First-principles data

We ran PBEsol on CoMg4 in Pm-3m and found that its density of states within about 0.4 eV of the Fermi energy is 0.580 states/eV per atom, its isotropic shear modulus μ (Hill approximation) is 14.05 GPa, its Hill-averaged Young's modulus is 38.13 GPa, its C11 is 110.4 GPa, its C12 is 11.23 GPa and its C44 is 3.79 GPa.